{"compound": "Zr₄Ag₄AlGa₃", "space_group": "Imm2", "method": "SevenNet-l3i5 (machine-learned potential)", "incompressibility [GPa]": 108}
{"compound": "Zn₂Cd₃SeS₄", "space_group": "Cm", "method": "DFT-PBEsol", "incompressibility [GPa]": 65}
{"compound": "ZrRu₄Al₃", "space_group": "P4/mmm", "method": "DFT-HSE06", "incompressibility [GPa]": 214}
{"compound": "CsLiS", "space_group": "R-3m", "method": "DFT-PBEsol", "incompressibility [GPa]": 6}
{"compound": "Cs₂La₂ZnCdS₆", "space_group": "Amm2", "method": "DFT-PBEsol", "incompressibility [GPa]": 25}
{"compound": "AgIn3P2Se2", "space_group": "P-4m2", "method": "DFT (LDA)", "incompressibility [GPa]": 64}
{"compound": "Ag₂HgPbSTe₃", "space_group": "Cm", "method": "PET-OMAD-S (machine-learned potential)", "incompressibility [GPa]": 37}
{"compound": "Na₂CdZn₃AlGaTe₈", "space_group": "P1", "method": "DFT-r2SCAN", "incompressibility [GPa]": 37}
{"compound": "ZnGa₂SSe₃", "space_group": "P1", "method": "PET-OMat-S (machine-learned potential)", "incompressibility [GPa]": 38}
{"compound": "TaSi", "space_group": "P2₁3", "method": "DFT-r2SCAN", "incompressibility [GPa]": 203}
{"compound": "Sc₆OsRu₃Au₂", "space_group": "I4mm", "method": "DFT-PBEsol", "incompressibility [GPa]": 147}
{"compound": "Si₃GeS₄Se₄", "space_group": "Imm2", "method": "rVV10", "incompressibility [GPa]": 21}
{"compound": "CaMg₃C₆", "space_group": "Pm", "method": "DFT-PBEsol", "incompressibility [GPa]": 84}
{"compound": "Ca₂Mg₂SiGe", "space_group": "Pmc2₁", "method": "MACE-MPA-0 (machine-learned potential)", "incompressibility [GPa]": 51}
{"compound": "CaLaIn₄", "space_group": "Imm2", "method": "PET-MAD-S 1.6 (machine-learned potential)", "incompressibility [GPa]": 53}
{"compound": "Ba2SrCa7Zn2", "space_group": "I4mm", "method": "DFT-PBEsol", "incompressibility [GPa]": 18}
{"compound": "Hf₃Cu", "space_group": "P4/mmm", "method": "PET-OMat-S (machine-learned potential)", "incompressibility [GPa]": 115}
{"compound": "Mg₂AgZn₃", "space_group": "R-3m", "method": "DFT-HSE06", "incompressibility [GPa]": 71}
{"compound": "Sc₄Sb₃S", "space_group": "Cmmm", "method": "MACE-MPA-0 (machine-learned potential)", "incompressibility [GPa]": 64}
{"compound": "Cs₄Au₂BiSb", "space_group": "Amm2", "method": "PET-OMat-S (machine-learned potential)", "incompressibility [GPa]": 11}
{"compound": "RbKZn2F6", "space_group": "Fm-3m", "method": "PET-MAD-S 1.6 (machine-learned potential)", "incompressibility [GPa]": 83}
{"compound": "Li₂SnS₃", "space_group": "Imm2", "method": "DFT-PBEsol", "incompressibility [GPa]": 34}
{"compound": "Hf2TiAl", "space_group": "P4/mmm", "method": "MACE-MPA-0 (machine-learned potential)", "incompressibility [GPa]": 131}
{"compound": "HfZr₂Pt₃Ni₃Zn₃", "space_group": "Imm2", "method": "DFT-PBEsol", "incompressibility [GPa]": 179}